Relaxed structures from a DFT study of the aqueous oxidation of the Si-Si bond of SiH(SiH3)2-SiH3 (a cluster model of silicon) by H2O2; 2 further explicit waters

They can include metastable forms and fragments. Learned potentials proposed many of the starting structures.

The reactants' complex (16 H, 4 O and 4 Si atoms, singlet), relaxed in B3LYP-D4 in a continuum of water:
24
pbc="F F F"
Si -1.242 -1.879 -0.896
Si -0.559 0.359 -1.071
Si -1.847 1.448 -2.703
Si 1.708 0.478 -1.663
O 0.722 1.663 2.575
O 1.989 1.257 2.021
O -0.827 -0.728 2.902
O 1.669 -1.418 1.976
H -2.623 -1.969 -0.352
H -1.225 -2.509 -2.243
H -0.331 -2.648 -0.009
H -0.773 1.04 0.236
H -1.659 0.778 -4.017
H -1.439 2.872 -2.839
H -3.293 1.405 -2.356
H 1.866 0.052 -3.08
H 2.215 1.869 -1.535
H 2.539 -0.415 -0.815
H 0.27 2.058 1.806
H -1.004 -0.933 3.833
H -0.415 0.161 2.911
H 0.732 -1.401 2.283
H 1.639 -1.8 1.085
H 1.89 0.263 1.951

The products' complex (16 H, 4 O and 4 Si atoms, singlet), relaxed in B3LYP-D4 in a continuum of water:
24
pbc="F F F"
Si -1.17 -1.424 1.464
Si 0.234 0.457 1.585
Si 2.433 -0.116 2.185
Si -0.229 2.629 -0.587
O 0.285 1.199 0.082
O -2.674 0.25 -2.017
O 1.518 -0.512 -1.822
O -0.832 -1.758 -2.509
H -2.505 -1.043 0.93
H -1.338 -1.999 2.825
H -0.579 -2.459 0.577
H -0.326 1.432 2.562
H 3.005 -1.033 1.164
H 2.429 -0.807 3.502
H 3.291 1.094 2.274
H -0.063 2.513 -2.051
H 0.602 3.741 -0.065
H -1.647 2.869 -0.233
H 1.172 0.116 -1.155
H -2.021 -0.477 -2.145
H 2.158 -1.058 -1.34
H -2.825 0.279 -1.061
H -0.964 -2.51 -1.912
H 0.046 -1.382 -2.253

An intermediate (16 H, 4 O and 4 Si atoms, singlet), relaxed in B3LYP-D4 in a continuum of water:
24
pbc="F F F"
Si -1.723 1.843 -0.476
Si -0.627 1.089 1.456
Si -2.342 0.456 2.93
Si 0.853 -0.767 1.406
O 0.785 -2.142 -1.083
O 0.315 -0.882 -0.489
O 2.177 -1.369 -3.102
O 1.772 0.761 -1.983
H -0.778 2.263 -1.548
H -2.587 0.766 -1.031
H -2.603 3.011 -0.186
H 0.06 2.258 2.086
H -1.798 -0.084 4.207
H -3.177 -0.611 2.311
H -3.249 1.588 3.272
H 1.18 -0.531 2.908
H 2.275 -0.693 0.951
H 0.291 -2.138 1.599
H -0.045 -2.623 -1.249
H 3.104 -1.663 -3.044
H 2.101 -0.342 -2.733
H 1.646 -1.852 -2.373
H 1.217 1.385 -2.478
H 1.155 0.277 -1.349

An intermediate (16 H, 4 O and 4 Si atoms, singlet), relaxed in B3LYP-D4 in a continuum of water:
24
pbc="F F F"
Si -2.886 0.781 -0.325
Si -1.64 -0.305 1.338
Si -1.14 -2.441 0.515
Si 0.18 1.159 1.817
O 0.859 0.072 0.339
O 2.081 0.619 -0.309
O 3.375 -1.457 -0.97
O 1.032 1.683 -2.354
H -3.319 2.137 0.113
H -4.108 0.036 -0.74
H -2.035 0.956 -1.537
H -2.517 -0.46 2.539
H -2.316 -3.356 0.586
H -0.72 -2.372 -0.91
H -0.04 -3.088 1.283
H 0.382 2.38 0.976
H 1.363 0.778 2.647
H -0.585 1.879 2.954
H 3.732 -1.904 -0.184
H 1.705 1.072 -1.166
H 2.788 -2.111 -1.385
H 2.614 -0.229 -0.589
H 0.075 1.519 -2.291
H 1.121 2.651 -2.346
